Within ωB97M-V//r2SCAN+rVV10, the reaction O-H* + InCp → O-In* + CpH (InCp = (cyclopentadienyl)indium) on amorphous SiO2 with 4.1 OH per nm² (1.45 nm² cell) (remark: r2SCAN+rVV10 missed its lab check on barriers; one patch of a glass that a learned potential made; the adsorbed and transition states count from slightly different forms of the surface; the slab has a lower form) is found to have an activation barrier (from the adsorbed state) of 1.04 eV.

Within rev-vdW-DF2//r2SCAN+rVV10, the etch step (*O)(*Si)(*SiCl)SiCl + Cl2(g) → (*O)(*Si)SiCl2 + *SiCl2 (Cl2 breaking the Si-Si dimer bond; O inserted in one of its back bonds) on (100) silicon with a 2×1 dimer reconstruction and every dimer atom singly Cl-terminated (1.18 nm² supercell) (remark: r2SCAN+rVV10 missed its lab check on barriers; a lower path may exist) is found to have an activation barrier (from the adsorbed state) of 0.46 eV, a transition-state energy (relative to the separated reactants) of 0.25 eV and an overall barrier (largest rise from any state to a later one) of 0.46 eV.